## Se migration along O-Si⁴⁺-O in amorphous SiO$_2$ under -2.1% strain (model B, around site 47, Si-O-Si angles 129° and 137°)
DFT-HSE06 results
reaction energy ΔE for the diffusion step: 1.07 eV
migration energy barrier: 1.44 eV

## S-doped Cu Σ5(310) grain boundary (interstitial site 1, 2× cell)
r2SCAN (CP2K, on a learned potential's structure) results
RA product: 0.4475 fΩ m²

## In_Si at the a-Mo$_{0.33}$Si$_{0.67}$/Si contact (plane 5, site 1, 4 Si neighbours, sample 4)
r2SCAN (VASP, relaxed, spin orbit: False) results
segregation energy relative to the bulk: -0.0562 eV
electron Schottky barrier shift Δφ$_{Bn}$: 0.505 eV
V$_{doped}$ − V$_{undoped}$: 6.03 Å3

## As moving between two O atoms bonded to the same Si⁴⁺ at the Si(111)/SiO$_2$ interface (model A, around site 8, with Si–O–Si angles of 131° and 117°)
DFT-HSE06 results
ΔE$_f$ referenced to the same atom in the Si crystal: 3.77 eV
reaction energy ΔE for the diffusion step: -0.552 eV
migration energy barrier: 0.142 eV

## Ru(10$\bar{1}$2) GB with C_i at site 3
PET-MAD (a learned potential) results
E$_{seg}$ per defect: 0.133 eV
volume expansion per unit boundary area: 0.508 Å

## substitutional P on Si site 4 (5 Ti and 3 Si neighbors) in the film of the amorphous Ti$_{0.50}$Si$_{0.50}$/Si contact (sample 14)
a tunnelling model on HSE06 with spin–orbit coupling results
base-10 logarithm of the contact resistivity in Ω·cm²: -9.09

## P-doped a-Ti$_{0.50}$(Si,Ge)0.50/Si$_{0.5}$Ge$_{0.5}$ contact (sample 9, dopant on Ge site 3 in plane 5, with 3 Ge and 1 Si neighbors)
HSE06 with spin–orbit coupling results
segregation energy relative to the bulk: -0.34 eV
electron Schottky barrier shift Δφ$_{Bn}$: -0.959 eV

## B_Si at the a-Ti$_{0.50}$Si$_{0.50}$/Si contact (plane 3, site 2, 4 Si neighbours, sample 10)
r2SCAN (our DFT code, on VASP's structure) results
segregation energy relative to the bulk: -0.306 eV
electron Schottky barrier shift Δφ$_{Bn}$: 0.569 eV

## Si-site Sb at the junction of amorphous Ni$_{0.50}$Si$_{0.50}$ with Si (sample no. 4, layer 1, site no. 4, local environment: 2 Ni, 2 Si)
a tunnelling model on r2SCAN (VASP, relaxed) results
base-10 logarithm of the contact resistivity in Ω·cm²: -9.07

## oxygen on a monolayer of Pt on Ru(0001), after 30 L of O2 at 400 K
the mean of r2SCAN and BEEF-vdW results
adsorption energy of the last O atoms added: -0.368 eV
mean ΔE$_{ads}$ per adsorbed O atom: -0.309 eV

## one Si atom moving from O to O past Sn (in place of Si⁴⁺) at the interface between (001) silicon and SiO$_2$ (model A, Si-O-Si angles of 118° and 132° around site 1) under a strain of +5.0%
PET-MAD (a learned potential) results
ΔE$_f$ referenced to the same atom in the Si crystal: -1.35 eV
reaction energy ΔE for the diffusion step: 2.87 eV

## O2 on Ag(111), bare
the mean of r2SCAN and BEEF-vdW results
remark: may be unconverged
WF before O$_2$ adsorption: 4.55 eV

## Sn for Si in plane 1 (site 2, with 3 Ti and 3 Si as neighbours) at a contact of amorphous Ti0.50Si0.50 on Si, sample 23
r2SCAN (VASP, relaxed) results
segregation energy relative to the bulk: -0.227 eV
electron Schottky barrier shift Δφ$_{Bn}$: 0.0526 eV
V$_{doped}$ − V$_{undoped}$: 7.82 Å3

## Mo Σ3(112) GB + V_Mo (loose site) + V_Mo (tight site) in a 4× cell
DFT-r2SCAN results
E$_{seg}$ per defect: -0.374 eV
specific grain-boundary energy: 2.43 J/m2
volume expansion per unit boundary area: 0.560 Å
RA product: 0.8781 fΩ m²

## carbon diffusion via the O–Si⁴⁺–O path around site 30 (∠Si–O–Si = 153° and 157°) in model B of the +4.0%-strained Si(001)/SiO$_2$ interface
PET-MAD (a learned potential) results
ΔE$_f$ referenced to the same atom in the Si crystal: 3.59 eV
reaction energy ΔE for the diffusion step: 0.172 eV

## Ga_Si at the a-Ti$_{0.50}$Si$_{0.50}$/Si contact (plane 5, site 2, 4 Si neighbours, sample 1)
HSE06 with spin–orbit coupling results
segregation energy relative to the bulk: -0.807 eV
electron Schottky barrier shift Δφ$_{Bn}$: 0.856 eV

## O$_2$ on the iridium (111) surface at an oxygen coverage of 3/8 monolayer (oxygen placed away from the pair)
HSE06 (VASP) results
activation energy for O$_2$ dissociation: 0.00 eV
O$_2$ dissociative adsorption energy E$_{ads}$: -1.86 eV
WF before O$_2$ adsorption: 6.25 eV

## B hopping along Si²⁺-O-Ge(for Si⁴⁺) at a Si(001)/SiO2 interface, model B (across 28: Si-O-Si 158°) at -5.0% strain
HSE06 (VASP, on relaxed structures, arrangements: 3) results
ΔE$_f$ referenced to the same atom in the Si crystal: 2.21 eV
reaction energy ΔE for the diffusion step: -0.698 eV

## In for Si in plane 3 (site 1, with 2 Ge and 2 Si as neighbours) at a contact of amorphous Ti0.50(Si,Ge)0.50 on Si0.5Ge0.5, sample 10
r2SCAN (VASP, relaxed) results
segregation energy relative to the bulk: -0.478 eV
electron Schottky barrier shift Δφ$_{Bn}$: 0.358 eV
V$_{doped}$ − V$_{undoped}$: 2.57 Å3

## COF2 leaving H2FSi-OCF3
OrbMol (a learned potential, on PBE0 structures) results
activation energy: 1.287 eV
energy of reaction: -0.075 eV

## Bi migrating at the Si(001)–SiO$_2$ boundary (path Si⁰→Si³⁺→O, model A, entry #1, r(Si–Si) = 2.39 Å, θ(Si–O–Si) = 118°)
HSE06 (CP2K, on a learned potential's structure) results
reaction energy ΔE for the diffusion step: 0.396 eV
migration energy barrier: 0.396 eV

## As_Si at the a-Mo$_{0.33}$Si$_{0.67}$/Si contact (plane 2, site 4, 4 Si neighbours, sample 2)
a tunnelling model on r2SCAN (VASP, relaxed) results
base-10 logarithm of the contact resistivity in Ω·cm²: -9.25

## Si⁰→Si¹⁺→O hop of antimony at the (111)-oriented Si/SiO$_2$ interface (structural model A, entry no. 40, Si–Si = 2.33 Å, Si–O–Si = 140°) with +3.6% applied strain
PET-MAD (a learned potential) results
reaction energy ΔE for the diffusion step: 0.167 eV
migration energy barrier: 0.571 eV

## (100) twist boundary (Σ5) of copper
PET-MAD (a learned potential) results
volume expansion per unit boundary area: 0.289 Å

## Al_Si at the a-Ti$_{0.50}$Si$_{0.50}$/Si contact (plane 2, site 1, 4 Si neighbours, sample 14)
PET-MAD (a learned potential, unrelaxed) results
segregation energy relative to the bulk: -0.263 eV

## Sb in a void of the film (site 2, with 4 Zr and 5 Si as neighbours) at a contact of amorphous Zr0.50Si0.50 on Si, sample 2
PET-MAD (a learned potential, unrelaxed) results
segregation energy relative to the bulk: 1.89 eV

## In_Si at the a-Ti$_{0.50}$Si$_{0.50}$/Si contact (plane 3, site 4, 4 Si neighbours, sample 3)
HSE06 with spin–orbit coupling results
segregation energy relative to the bulk: -1.31 eV
electron Schottky barrier shift Δφ$_{Bn}$: 0.448 eV

## O$_{ads}$ on Ir/Ta(110) capped with one monolayer of Pt
PET-MAD (a learned potential) results
E$_{ad}$ of O at 1/4 ML coverage: -2.34 eV
energy of adsorption of additional oxygen from 1/4 up to 1/2 monolayer coverage: -1.78 eV
differential O adsorption energy from 1/2 to 1 ML: -1.06 eV
ν$_⊥$(O) at 1/4 ML: 392 cm^-1

## a (10-15) grain boundary in Ru with C in hole 1 and O in hole 3 and C for its tight atom
PET-MAD (a learned potential) results
E$_{seg}$ per defect: -1.26 eV
specific grain-boundary energy: -0.14 J/m2
volume expansion per unit boundary area: 0.696 Å

## a Σ3(111) grain boundary in W with H in hole 1
PET-MAD (a learned potential) results
E$_{seg}$ per defect: -0.965 eV
specific grain-boundary energy: 1.47 J/m2
volume expansion per unit boundary area: 0.406 Å

## a (10-11) grain boundary in Ru with S for its roomy atom, in a 2-fold cell
PET-MAD (a learned potential) results
E$_{seg}$ per defect: 0.162 eV
specific grain-boundary energy: 0.497 J/m2
volume expansion per unit boundary area: 0.667 Å

## O$_{ads}$ on Ru(0001) covered with one monolayer of Pd and then dosed with 1 L of O$_2$ at 450 K
r2SCAN (VASP) results
adsorption energy of the last O atoms added: -0.912 eV
mean ΔE$_{ads}$ per adsorbed O atom: -0.905 eV